Formula & Space group & Case & Theory & Result \\
\hline
Ag2MgSnTe4 & I-42m & 300 K & r²SCAN+rVV10 & cubic forces at classical thermal displacements percent of harmonic 24; four phonon percent of heat carrying phonons scattering 33; tunnelling percent of conductivity 9 \\
CuMg30AlO32 & P4/mmm & 300 K & r2SCAN & cubic forces at classical thermal displacements percent of harmonic 12; four phonon percent of heat carrying phonons scattering 5 \\
Ba3MgRu2O9 & P-3m1 & at 300 K & r2SCAN & cubic forces at classical thermal displacements percent of harmonic 15; four phonon percent of heat carrying phonons scattering 4; tunnelling percent of conductivity 5 \\
chalcopyrite In0.5Ga0.5P & I-42d & 300 K & r2SCAN & cubic forces at classical thermal displacements percent of harmonic 16; four phonon percent of heat carrying phonons scattering 17; tunnelling percent of conductivity 0.00 \\
Mg2MnNb2O8 & C2/c & 300 K & r²SCAN+U & cubic forces at classical thermal displacements percent of harmonic 15; four phonon percent of heat carrying phonons scattering 7; tunnelling percent of conductivity 13 \\
Ba2LaInS5 & Cmc21 & at 600 K & r²SCAN+rVV10 & cubic forces at classical thermal displacements percent of harmonic 29; four phonon percent of heat carrying phonons scattering 17; tunnelling percent of conductivity 29 \\
Pb2Ti4O9F2 & C2/m & at 300 K & r2SCAN & cubic forces at classical thermal displacements percent of harmonic 15; four phonon percent of heat carrying phonons scattering 15; tunnelling percent of conductivity 40 \\
ZnSnSbP & I212121 & 300 K & r²SCAN+rVV10 & cubic forces at classical thermal displacements percent of harmonic 18; four phonon percent of heat carrying phonons scattering 14; tunnelling percent of conductivity 1 \\